First-principles data

With HSE06 on r2SCAN geometries, we obtain for a Ga atom (neighbours O at 1.93, 1.98, 2.02 and 2.03 Å; nearest metal Ga at 2.72 Å; 1.66 Å from the defect) with the most spin in its sphere at an O vacancy (charge +1; the missing O was bonded to 3 Ga; nearest metals Ga at 1.7 Å, Ga at 1.7 Å, Ga at 2.5 Å, Ga at 3.1 Å and Ga at 3.1 Å) in amorphous Ga2O3 (a-Ga2O3) (remark: a learned potential made the glass; this form is never the stable one in HSE06) a N_s↑ − N_s↓ in the atom's PAW sphere of 0.111 electrons, a l = 1 projected spin population in the atom's PAW augmentation sphere of 0.081 electrons and a d contribution to the atomic spin moment inside the PAW sphere of 0.014 electrons.
With HSE06 on r2SCAN geometries, we obtain for an O atom (neighbours Ga at 2.03 Å (which has 4 O), In at 2.15 Å (6 O), In at 2.29 Å (5 O), In at 2.37 Å (6 O); 2.38 Å from the defect) at an O vacancy (charge +1; the missing O was bonded to 1 In, 1 Ga and 1 Zn; nearest metals Ga at 1.6 Å, Zn at 1.8 Å, In at 2.0 Å, Zn at 3.4 Å and In at 3.4 Å) in a-InGaZnO4 (cooling rate 3 K/ps) (remark: a learned potential made the glass; this form is never the stable one in HSE06) a N_s↑ − N_s↓ in the atom's PAW sphere of 0.015 electrons and a l = 1 projected spin population in the atom's PAW augmentation sphere of 0.103 electrons.
Calculations on a Ga atom (neighbours O at 1.82, 1.83, 1.83 and 1.88 Å; nearest metal Ga at 3.03 Å; 2.47 Å from the defect) at interstitial H (charge 0; as H on metal; nearest metals Zn at 1.8 Å, Zn at 1.9 Å, Ga at 2.5 Å, Ga at 3.2 Å and Zn at 3.5 Å) in amorphous ternary oxide containing gallium and zinc in a mole ratio of 1 to 1 with DFT (r2SCAN) (remark: a learned potential made the glass; the structure isn't a minimum in HSE06; this form is never the stable one in HSE06) yield a N_s↑ − N_s↓ in the atom's PAW sphere of -0.002 electrons, a l = 1 projected spin population in the atom's PAW augmentation sphere of -0.004 electrons and a d contribution to the atomic spin moment inside the PAW sphere of -0.001 electrons.
Calculations on an O atom (neighbours In at 2.10 Å (which has 5 O), In at 2.12 Å (5 O), In at 2.24 Å (6 O), In at 2.49 Å (5 O); 2.94 Å from the defect) at an O vacancy (charge +1; the missing O was bonded to 3 In; nearest metals In at 2.1 Å, In at 2.4 Å, In at 3.2 Å, In at 3.3 Å and Ga at 3.5 Å) in amorphous In-Ga-Zn oxide (In:Ga:Zn = 3:2:1) with DFT (r2SCAN) (remark: a learned potential made the glass; it may ionize in a larger cell; this form is never the stable one in HSE06) yield a N_s↑ − N_s↓ in the atom's PAW sphere of 0.009 electrons and a l = 1 projected spin population in the atom's PAW augmentation sphere of 0.020 electrons.
With LAK on r2SCAN geometries, we obtain for a Ga atom (neighbours O at 1.90, 1.91, 1.94 and 1.95 Å; nearest metal Ga at 2.66 Å; 2.36 Å from the defect) at an O vacancy (charge +1; the missing O was bonded to 3 Ga; nearest metals Ga at 1.9 Å, Ga at 2.1 Å, Ga at 2.4 Å, Ga at 2.4 Å and Ga at 3.2 Å) in amorphous ternary oxide containing gallium and zinc in a mole ratio of 5 to 1 (remark: a learned potential made the glass; this form is never the stable one in HSE06) a N_s↑ − N_s↓ in the atom's PAW sphere of 0.050 electrons, a l = 1 projected spin population in the atom's PAW augmentation sphere of 0.058 electrons and a d contribution to the atomic spin moment inside the PAW sphere of 0.018 electrons.
With DFT (r2SCAN), we obtain for an O atom (neighbours Ga at 1.82 Å (which has 3 O), Zn at 1.89 Å (4 O), Zn at 1.91 Å (4 O); 2.72 Å from the defect) at an O vacancy (charge +1; the missing O was bonded to 1 Ga and 3 Zn; nearest metals Ga at 1.8 Å, Zn at 1.9 Å, Zn at 2.3 Å, Zn at 2.7 Å and Zn at 3.0 Å) in amorphous mixed oxide of indium, gallium and zinc in the atomic proportions 1:3:6 (remark: a learned potential made the glass; this form is never the stable one in HSE06) a N_s↑ − N_s↓ in the atom's PAW sphere of 0.005 electrons and a l = 1 projected spin population in the atom's PAW augmentation sphere of 0.065 electrons.
Calculations on an O atom (neighbours Zn at 1.97 Å (which has 4 O), In at 2.13 Å (5 O), In at 2.20 Å (4 O), In at 2.25 Å (6 O); 3.09 Å from the defect) at an O vacancy holding one H (charge 0; as H on metal; the missing O was bonded to 2 In and 1 Zn; nearest metals Zn at 1.8 Å, In at 2.1 Å, In at 2.4 Å, Zn at 2.9 Å and Ga at 3.6 Å) in amorphous mixed oxide of indium, gallium and zinc in the atomic proportions 2:1:2 with DFT (r2SCAN) (remark: a learned potential made the glass; this form is never the stable one in HSE06) yield a N_s↑ − N_s↓ in the atom's PAW sphere of 0.009 electrons and a l = 1 projected spin population in the atom's PAW augmentation sphere of 0.109 electrons.
Calculations on an H atom (neighbours Zn at 1.74 Å (which has 4 O); nearest O at 2.26 and 2.46 Å) at interstitial H (charge 0; as H on metal; nearest metals Zn at 1.7 Å, In at 2.5 Å, Zn at 3.1 Å, In at 3.1 Å and In at 3.3 Å) in amorphous In-Ga-Zn oxide (In:Ga:Zn = 5:1:6) with HSE06 on r2SCAN geometries (remark: a learned potential made the glass; the structure isn't a minimum in HSE06; this form is never the stable one in HSE06) yield a N_s↑ − N_s↓ in the atom's PAW sphere of 0.231 electrons.
Calculations on a Zn atom (neighbours O at 1.98, 2.03, 2.05, 2.12 and 2.27 Å; H at 1.72 Å; nearest metal Zn at 2.73 Å; 1.72 Å from the defect) at interstitial H (charge 0; as H on metal; nearest metals Zn at 1.7 Å, Ga at 1.9 Å, Ga at 2.7 Å, Zn at 2.9 Å and Ga at 2.9 Å) in amorphous ternary oxide containing gallium and zinc in a mole ratio of 1 to 2 with LAK on r2SCAN geometries (remark: a learned potential made the glass; the structure isn't a minimum in HSE06; this form is never the stable one in HSE06) yield a N_s↑ − N_s↓ in the atom's PAW sphere of -0.009 electrons, a l = 1 projected spin population in the atom's PAW augmentation sphere of -0.004 electrons and a d contribution to the atomic spin moment inside the PAW sphere of 0.076 electrons.
With DFT (r2SCAN), we obtain for an In atom (neighbours O at 2.13, 2.13, 2.20, 2.21, 2.21 and 2.38 Å; nearest metal Zn at 2.94 Å; 4.74 Å from the defect) at an O vacancy (charge +1; the missing O was bonded to 1 Ga and 2 Zn; nearest metals Ga at 1.8 Å, Zn at 2.0 Å, Zn at 2.4 Å, Zn at 3.5 Å and Zn at 3.7 Å) in amorphous mixed oxide of indium, gallium and zinc in the atomic proportions 1:1:2 (remark: a learned potential made the glass; this form is never the stable one in HSE06) a N_s↑ − N_s↓ in the atom's PAW sphere of 0.003 electrons, a l = 1 projected spin population in the atom's PAW augmentation sphere of 0.003 electrons and a d contribution to the atomic spin moment inside the PAW sphere of 0.001 electrons.
Calculations on an In atom (neighbours O at 2.08, 2.08, 2.17, 2.22 and 2.29 Å; H at 2.38 Å; nearest metal Ga at 3.06 Å; 2.38 Å from the defect) at an O vacancy holding two H (charge +1; as H2; the missing O was bonded to 1 In and 2 Ga; nearest metals Ga at 1.9 Å, Ga at 2.2 Å, In at 2.4 Å, Ga at 3.3 Å and Ga at 3.6 Å) in amorphous ternary oxide containing indium and gallium in a mole ratio of 1 to 5 with HSE06 on r2SCAN geometries (remark: a learned potential made the glass; this form is never the stable one in HSE06) yield a N_s↑ − N_s↓ in the atom's PAW sphere of 0.008 electrons, a l = 1 projected spin population in the atom's PAW augmentation sphere of 0.010 electrons and a d contribution to the atomic spin moment inside the PAW sphere of 0.006 electrons.
With DFT (r2SCAN), we obtain for an In atom (neighbours O at 2.08, 2.13, 2.15, 2.17 and 2.32 Å; nearest metal Ga at 3.02 Å; 3.09 Å from the defect) at an O vacancy (charge +1; the missing O was bonded to 2 In and 2 Zn; nearest metals In at 1.7 Å, Zn at 2.0 Å, Zn at 2.3 Å, Ga at 3.0 Å and In at 3.1 Å) in amorphous mixed oxide of indium, gallium and zinc in the atomic proportions 1:1:4 (remark: a learned potential made the glass; this form is never the stable one in HSE06) a N_s↑ − N_s↓ in the atom's PAW sphere of 0.002 electrons, a l = 1 projected spin population in the atom's PAW augmentation sphere of -0.001 electrons and a d contribution to the atomic spin moment inside the PAW sphere of 0.000 electrons.
Calculations on an O atom (neighbours Ga at 1.80 Å (which has 4 O), Zn at 1.94 Å (5 O), Zn at 1.95 Å (4 O); 2.33 Å from the defect) at interstitial H (charge 0; as H on metal; nearest metals Zn at 1.9 Å, Zn at 2.5 Å, Ga at 2.5 Å, Zn at 2.7 Å and Ga at 3.0 Å) in amorphous In-Ga-Zn oxide (In:Ga:Zn = 1:3:2) with HSE06 on r2SCAN geometries (remark: a learned potential made the glass; the structure isn't a minimum in HSE06; this form is never the stable one in HSE06) yield a N_s↑ − N_s↓ in the atom's PAW sphere of 0.003 electrons and a l = 1 projected spin population in the atom's PAW augmentation sphere of 0.091 electrons.
With DFT (r2SCAN), we obtain for an In atom (neighbours O at 2.03, 2.15, 2.16, 2.16 and 2.30 Å; nearest metal Ga at 3.08 Å; 6.15 Å from the defect) at an O vacancy (charge +1; the missing O was bonded to 3 In and 1 Zn; nearest metals In at 2.3 Å, In at 2.4 Å, Zn at 2.5 Å, In at 2.8 Å and Ga at 3.0 Å) in amorphous mixed oxide of indium, gallium and zinc in the atomic proportions 2:1:3 (remark: a learned potential made the glass; this form is never the stable one in HSE06) a N_s↑ − N_s↓ in the atom's PAW sphere of 0.001 electrons, a l = 1 projected spin population in the atom's PAW augmentation sphere of -0.001 electrons and a d contribution to the atomic spin moment inside the PAW sphere of 0.001 electrons.
With LAK on r2SCAN geometries, we obtain for an O atom (neighbours Ga at 1.85 Å (which has 4 O), Ga at 1.88 Å (4 O), In at 2.09 Å (5 O); 2.36 Å from the defect) at interstitial H (charge 0; as H on metal; nearest metals Ga at 2.0 Å, Ga at 2.7 Å, Ga at 2.8 Å, Ga at 3.0 Å and Ga at 3.1 Å) in amorphous ternary oxide containing indium and gallium in a mole ratio of 1 to 2 (remark: a learned potential made the glass; this form is never the stable one in HSE06) a N_s↑ − N_s↓ in the atom's PAW sphere of 0.005 electrons and a l = 1 projected spin population in the atom's PAW augmentation sphere of 0.042 electrons.
With HSE06 on r2SCAN geometries, we obtain for an In atom (neighbours O at 2.11, 2.18, 2.19 and 2.27 Å; nearest metal Zn at 3.01 Å; 2.17 Å from the defect) with the most spin in its sphere at an O vacancy (charge +1; the missing O was bonded to 2 In and 1 Zn; nearest metals Zn at 1.8 Å, In at 2.2 Å, In at 2.3 Å, Zn at 3.2 Å and Zn at 3.3 Å) in amorphous ternary oxide containing indium and zinc in a mole ratio of 1 to 3 (remark: a learned potential made the glass; it may ionize in a larger cell; this form is never the stable one in HSE06) a N_s↑ − N_s↓ in the atom's PAW sphere of 0.136 electrons, a l = 1 projected spin population in the atom's PAW augmentation sphere of 0.069 electrons and a d contribution to the atomic spin moment inside the PAW sphere of 0.004 electrons.